First-principles data

Compound	Symmetry	Case	Theory	Remark	Result
CaMg2Mn2(CN2)5	P-1	(-211) facet	HSE06, as a correction to r2SCAN+rVV10	-	ionisation energy by HSE06 5.15 eV; electron affinity by HSE06 1.08 eV
ordered Cs0.5Li0.5ZnAlTe3	C222_1	(010) facet	HSE06, as a correction to r2SCAN+rVV10	-	ionisation energy by HSE06 1.40 eV; electron affinity by HSE06 at the most stable face -0.37 eV
Ba6BiAl(BO3)6	R-3	(3-2-12) facet, against: Si	HSE06, as a correction to r2SCAN+rVV10	about 0.6 eV less on a face of like energy	ionisation energy by HSE06 5.95 eV; electron affinity by HSE06 0.62 eV
ordered Mg0.5Cd0.5Se	P-4m2	(100) facet, against: water	HSE06, as a correction to r2SCAN+rVV10	from the mean of two faces 0.3 eV apart	ionisation energy by HSE06 6.56 eV; electron affinity by HSE06 3.97 eV